Calculated properties

| crystal | case | theory | remark | result |
|---|---|---|---|---|
| (101) surface of α-cristobalite SiO₂ with 4.9 Q³ silanols/nm² | band of the symmetric Al-C stretch of CH3 bonded to Al (mixed with the rock of CH3 bonded to Al; the higher in wavenumber of 2 such; one mode per cell) at the reacting site after the step O-SiMe3* + Al2Me6 → O-Al2Me5* + SiMe4 (earlier: SiMe3(NMe2) binds at O-H and loses NMe2 as HNMe2), 1.6 nm² cell | r2SCAN+rVV10 | the product may have lower forms | avg. bond length (stretching bonds) 1.964 Å; interatomic force constant along the bond axis, from the Cartesian Hessian 11.8 eV/Å²; share of the assigned vibration in the band 44 % |
| hydroxylated (1̄11) face of monoclinic-phase HfO₂ with singly coordinated OH at 2.3 nm⁻² and bridging OH at 2.3 nm⁻² | band of the O-H stretch of hydrogen-bonded OH bonded to two Hf (2 modes per cell) at the reacting site before the step O-H* + SiH3(NSi2H6) → O-SiH3* + disilazane, 1.3 nm² cell | r2SCAN+rVV10 | - | avg. bond length (stretching bonds) 0.997 Å; interatomic force constant along the bond axis, from the Cartesian Hessian 34.0 eV/Å²; H···O hydrogen-bond length 1.73 Å |
| bare (0001)-oriented Ru | band of the C-H stretch of CH3 bonded to N (the higher in wavenumber of 2 such; 2 modes per cell) at the reacting site before the step NMe2* → NMe* + CH3* (earlier: NMe2 is adsorbed alone), 1.0 nm² cell | r2SCAN+rVV10 | - | avg. bond length (stretching bonds) 1.098 Å; interatomic force constant along the bond axis, from the Cartesian Hessian 28.4 eV/Å² |
| H-passivated Si(001)-2×1 | band of the Ge-B stretch of BH2 bonded to Ge and Si (mixed with the twist of BH2 bonded to Ge and Si; one mode per cell) at the reacting site after the step BH3(g) + H* → BH2* + H2(g) (at a surface Ge atom next to Si), 2.4 nm² cell | DFT-PBEsol | the product may have lower forms | avg. bond length (stretching bonds) 1.968 Å |